DFT results

| Crystal | Space group | Functional | Remark | Pugh's ductility index (B/G) | Longitudinal acoustic velocity [km/s] | v_t [km/s] | Average acoustic velocity [km/s] | Debye temperature (Θ_D) [K] | Lower limit of lattice thermal conductivity [W m⁻¹ K⁻¹] |
|---|---|---|---|---|---|---|---|---|---|
| metavariscite-type InPO4·2H2O | - | DFT-r2SCAN | - | 1.93 | 5.40 | 2.99 | 3.33 | 456 | 1.3 |
| TiRhAuZn | P4mm | DFT-r2SCAN | metallic, and in good metals electrons carry most of the heat | 3.09 | 4.50 | 2.14 | 2.40 | 289 | 0.80 |
| K2Mo2O5(C2O4)2·2H2O | P21/c | r²SCAN+U+rVV10 | - | 1.82 | 4.03 | 2.27 | 2.52 | 324 | 0.89 |
| Sr2Hf3S8 | C2/m | r²SCAN+rVV10 | - | 2.80 | 4.20 | 2.07 | 2.32 | 236 | 0.54 |
| Cs2Cd3Te4 | Ibam | r²SCAN+rVV10 | - | 1.97 | 2.50 | 1.38 | 1.54 | 136 | 0.26 |
| ZrNiAl2 | Cmcm | DFT-r2SCAN | metallic, and in good metals electrons carry most of the heat | 1.69 | 6.77 | 3.90 | 4.33 | 515 | 1.3 |
| Mg7Rh3 | C2/m | DFT-r2SCAN | metallic, and in good metals electrons carry most of the heat | 2.32 | 5.02 | 2.63 | 2.94 | 340 | 0.86 |
| Ba2SiAs2 | P21/c | r²SCAN+rVV10 | - | 1.58 | 3.90 | 2.28 | 2.53 | 241 | 0.48 |
| La3Y3Al22 | Cm | DFT-r2SCAN | metallic, and in good metals electrons carry most of the heat | 1.63 | 6.12 | 3.55 | 3.94 | 431 | 0.99 |
| La6Sb5P | C2/m | r²SCAN+rVV10 | metallic, and in good metals electrons carry most of the heat | 1.70 | 4.18 | 2.40 | 2.67 | 246 | 0.48 |
| La3MgAlS7 | P63 | DFT-r2SCAN | - | 1.91 | 4.93 | 2.74 | 3.05 | 318 | 0.71 |
| La4Pd12Zn | Im-3m | DFT-r2SCAN | metallic, and in good metals electrons carry most of the heat | 3.57 | 4.07 | 1.84 | 2.07 | 233 | 0.61 |
| Y4NiGe8 | Pmm2 | DFT-r2SCAN | metallic, and in good metals electrons carry most of the heat | 1.58 | 4.96 | 2.91 | 3.22 | 352 | 0.81 |
| LiCrSi2O6 | C2/c | r²SCAN+U | - | 1.73 | 8.37 | 4.79 | 5.32 | 730 | 2.1 |
| CuAu4Si | P-1 | DFT-r2SCAN | metallic, and in good metals electrons carry most of the heat | 5.49 | 3.32 | 1.27 | 1.44 | 167 | 0.50 |
| Y3Au2Ga3 | Cmcm | DFT-r2SCAN | metallic, and in good metals electrons carry most of the heat | 1.79 | 4.35 | 2.46 | 2.74 | 294 | 0.67 |
| Cr2P (dichromium phosphide) | P-62m | DFT-r2SCAN | metallic, and in good metals electrons carry most of the heat | 1.37 | 6.08 | 3.70 | 4.08 | 514 | 1.3 |
| Ca13Y6F43 | R3 | DFT-r2SCAN | - | 2.25 | 6.08 | 3.22 | 3.59 | 458 | 1.3 |
| PuNi3-type GdFe3 | - | DFT-r2SCAN | metallic, and in good metals electrons carry most of the heat | 1.98 | 4.52 | 2.48 | 2.77 | 327 | 0.83 |
| BaZnSn3 | I4mm | DFT-r2SCAN | metallic, and in good metals electrons carry most of the heat | 2.76 | 3.25 | 1.60 | 1.80 | 175 | 0.38 |
| Ca6AgAu | I4/mmm | DFT-r2SCAN | metallic, and in good metals electrons carry most of the heat | 2.09 | 3.52 | 1.90 | 2.13 | 197 | 0.40 |
| NZP-type SrZr4(PO4)6 | - | DFT-r2SCAN | - | 1.41 | 6.10 | 3.69 | 4.08 | 495 | 1.2 |
| monoclinic silicon arsenide | C2/m | r²SCAN+rVV10 | - | 1.43 | 4.13 | 2.49 | 2.75 | 288 | 0.63 |
| Ru2PtGa3 | Cmmm | DFT-r2SCAN | metallic, and in good metals electrons carry most of the heat | 2.33 | 5.31 | 2.78 | 3.11 | 386 | 1.1 |